Relaxed structures from a DFT study of the reaction O-Pd(acac)* + HCOOH → O-Pd(O2CH)* + Hacac (co-reactant's ligand exchange; following O-H* + Pd(acac)2 → O-Pd(acac)* + Hacac; the grafted Pd is bonded to one O and one OH of the surface) on α-cristobalite SiO2(101) with 4.9 single silanols per nm²

They can include metastable forms, forms that only their symmetry keeps from distorting, and reference structures, such as a clean host or a free molecule. Many lattices were held, and may come from another functional. Learned potentials proposed many of the starting structures, and made any amorphous part.

A slab (1 C, 16 H, 66 O, 1 Pd and 32 Si atoms), relaxed in r2SCAN+rVV10 with the first 40 atoms held:
116
Lattice="12.8567 0 0 -2.0524 12.6918 0 0 0 27.5" pbc="T T F"
H 7.08 2.814 6
H 3.353 5.987 6
H -0.375 9.16 6
H 8.755 12.333 6
H 1.73 0.184 6.474
H 10.859 3.357 6.474
H 7.132 6.53 6.474
H 3.405 9.703 6.474
O 5.86 1.102 7.332
O 2.133 4.275 7.332
O 11.262 7.448 7.332
O 7.535 10.621 7.332
Si 6.589 2.542 7.355
Si 2.862 5.715 7.355
Si -0.866 8.888 7.355
Si 8.264 12.061 7.355
Si 2.254 0.294 7.843
O 9.266 0.518 7.774
Si 11.383 3.467 7.843
O 5.539 3.691 7.774
Si 7.656 6.64 7.843
O 1.812 6.864 7.774
Si 3.929 9.813 7.843
O 10.942 10.037 7.774
O 0 2.816 7.898
O 9.129 5.989 7.898
O 5.402 9.162 7.898
O 1.675 12.335 7.898
Si 5.232 0.017 8.345
O 2.383 1.84 8.29
Si 1.505 3.19 8.345
O 11.512 5.013 8.29
Si 10.634 6.363 8.345
O 7.785 8.186 8.29
Si 6.907 9.536 8.345
O 4.058 11.358 8.29
O 7.806 2.577 8.414
O 4.078 5.75 8.414
O 0.351 8.923 8.414
O 9.48 12.096 8.414
Si 5.381 4.896 8.846
Si 10.773 11.239 8.829
Si 9.106 1.717 8.853
O 10.41 2.672 8.867
O 6.682 5.851 8.865
Si 1.651 8.069 8.861
O 2.956 9.02 8.862
O -0.777 12.19 8.873
O 5.248 0.639 9.84
O 10.656 7.008 9.825
O 6.967 10.19 9.814
O 1.522 3.764 9.859
O 8.931 1.115 10.344
O 5.203 4.317 10.338
O 10.479 10.623 10.29
O 1.475 7.533 10.375
O 5.565 8.501 11.236
Si 4.641 0.36 11.311
O 9.372 5.255 11.271
Si 10.064 6.717 11.298
Si 6.354 9.912 11.274
O 1.819 11.634 11.287
O 0.151 2.138 11.432
Si 0.945 3.553 11.351
O 5.322 11.097 11.634
O 3.64 1.566 11.72
O -0.063 4.761 11.696
O 9.001 7.868 11.69
Si -1.724 10.683 11.75
Si 5.78 4.519 11.838
O -0.252 10.057 11.754
Si 9.471 1.274 11.862
Si 2.02 7.713 11.896
O 10.947 0.61 12.024
O 7.246 3.866 11.988
O 3.496 7.074 12.035
O -1.512 12.288 12.135
O 5.891 6.077 12.24
O 9.62 2.828 12.267
Si 5.038 7.441 12.346
O 5.832 0.38 12.414
Si 12.464 0.975 12.407
O 2.145 3.59 12.436
Si 8.777 4.21 12.363
O 11.264 6.775 12.378
O 2.126 9.259 12.369
O 7.534 9.917 12.374
Si 1.176 10.581 12.366
O 8.449 0.498 12.845
Si 3.487 2.765 12.804
O 4.765 3.744 12.816
Si -0.282 5.935 12.796
Si 8.829 9.041 12.806
O 10.147 9.991 12.81
Si 5.106 12.218 12.779
O 1.015 6.892 12.864
O 5.309 8.027 13.84
O 0.997 11.259 13.804
O 8.847 4.835 13.854
O -0.063 1.168 13.968
H 5.059 8.938 14.037
Pd -0.557 12.515 13.977
H 9.712 5.014 14.242
O 4.889 11.482 14.217
O 3.283 2.206 14.316
O -0.641 5.311 14.254
O 8.668 8.471 14.304
H 7.846 8.01 14.505
H 3.856 1.482 14.587
H 3.992 11.504 14.566
H 0.058 4.897 14.765
H 0.333 1.681 15.232
O 2.146 0.173 15.856
O 0.717 1.903 16.186
C 1.665 1.112 16.52
H 2.089 1.294 17.513
